{"formula": "wurtzite OZn", "case": "(Ag_Zn + Al_Zn) complex, charge +1, spin 1/2, about C1 symmetry, nucleus: Ag with 4 O at 2.10 to 2.40 Å, part of the defect and with the most spin", "xc": "HSE06", "remark": "transition-metal guests' couplings missed their lab check; the orbital term is left out, and may be large", "isotropic component of the silver-107 hyperfine tensor [MHz]": 111, "(A∥ − A_iso)/2 for ¹⁰⁷Ag [MHz]": 27.5}